Computed values

RPBE on rescaled r2SCAN geometries run on TaSi2 in P6222 finished: bulk density of states at the Fermi energy = 0.338 states/(eV atom)
r²SCAN run on CuAl2 in I4/mcm finished: bulk density of states at the Fermi energy = 0.309 states/(eV atom)
PBEsol on rescaled r2SCAN geometries run on TiAl in P4/mmm finished: bulk density of states at the Fermi energy = 0.891 states/(eV atom)
r²SCAN run on Rh in Fm-3m finished: bulk density of states at the Fermi energy = 1.23 states/(eV atom)
RPBE on rescaled r2SCAN geometries run on Al in Fm-3m finished: bulk density of states at the Fermi energy = 0.411 states/(eV atom)
r²SCAN run on Cu3Al in Pmmn finished: bulk density of states at the Fermi energy = 0.305 states/(eV atom)